When Fe5Sn (Cmmm, orthorhombic) is calculated with r²SCAN, the theoretical band gap is 0.00 eV.